Simulation summary

According to WC, HfAuGeSi (P4/nmm) has a theoretical Eg of 0.0 eV.

At the DFT (r2SCAN) level, Sr6Sn2O (P-3m1) shows a theoretical Eg of 0.0 eV.

According to M11-L, Mg1 Pt2 Si2 (Cmcm, orthorhombic) has a theoretical Eg of 0.0 eV.

According to hybrid DFT (HSE06), Hf1 N1 Zn1 Zr1 (Amm2, orthorhombic) ((1,1) superlattice) has a theoretical Eg of 0.0 eV.

At the hybrid DFT (HSE06) level, Hf4ZrTiN2 (Cmmm) (2 + 2 superlattice) shows a theoretical Eg of 0.0 eV.

At the optB86b-vdW level, Al1 Cu1 V1 (P4/nmm, tetragonal) shows a theoretical Eg of 0.0 eV.

At the HSEsol level, LiTlBr4 (C2/m) shows a theoretical Eg of 2.0 eV.

According to DFT (PBEsol), W4B3C3 (Amm2) (1 + 1 superlattice) has a theoretical Eg of 0.0 eV.

According to N12-SX, a sheet of BSe (two layers, turned 180°, Se over Se) has a theoretical Eg of 3.5 eV.

According to DFT (PBEsol), Ca1 La1 Se1 Te1 (P4mm, tetragonal) ((2,2) superlattice) has a theoretical Eg of 0.0 eV.

At the HSE06+D3(BJ) level, Au1 Cu1 F2 S2 (P2/m, monoclinic) ((1,1) superlattice) shows a theoretical Eg of 0.0 eV.

According to DFT (r2SCAN), Co2 Ir1 Mo1 (Amm2, orthorhombic) has a theoretical Eg of 0.0 eV.

According to DFT (r2SCAN), ScCoBC (Pmm2) (2 + 2 superlattice) has a theoretical Eg of 0.0 eV.

According to TPSS, W has a theoretical Eg of 0.0 eV. In the lab, it shows a band gap of 0 eV (a metal, no gap).

At the r²SCAN0 level, Ge1 Pt1 Se1 (P2₁3, cubic) shows a theoretical Eg of 1.9 eV.

At the PBEsol+SOC level, LiSmTe2 (R-3m) shows a theoretical Eg of 0.0 eV.

According to r²SCAN+D3(BJ), ordered Ta₀.₅Nb₀.₅SeS (Cm, monoclinic) ((1,1) superlattice) has a theoretical Eg of 0.0 eV.

At the HISS level, Zr2PtCo3Si4 (P-4m2) shows a theoretical Eg of 0.0 eV.

According to hybrid DFT (HSE06), Li2Nb2FeRuPb2 (P-4m2) (1 + 1 superlattice) has a theoretical Eg of 1.2 eV.

According to DFT (r2SCAN), ordered ScCu₂Al₁.₅Ga₁.₅ (P6/mmm, hexagonal) ((2,2) superlattice) has a theoretical Eg of 0.0 eV.

According to BLYP, Hf1 N2 O1 Zr1 (I4mm, tetragonal) has a theoretical Eg of 1.7 eV.

According to hybrid DFT (HSE06), TiAl2 (Cmmm) has a theoretical Eg of 0.0 eV.

At the DFT (r2SCAN) level, Cu1 Rh2 W1 (I4/mmm, tetragonal) shows a theoretical Eg of 0.0 eV.

According to PBEsol+DMFT, Co3 Ir4 Ni3 (P4/mmm, tetragonal) ((1,1) superlattice) has a theoretical Eg of 0.0 eV.